Computed values

Compound & Space group & Method & Result \\
\hline
Al3 Si3 Y2 & Pmmm, no. 47 & HSE06 & lowest Γ-point phonon frequency excluding acoustic modes (imaginary reported as negative) -90.07 1/cm \\
SrCdOTe & Cmc21 & HSE06 & max. Γ phonon freq. (computed cell) 447.4 1/cm \\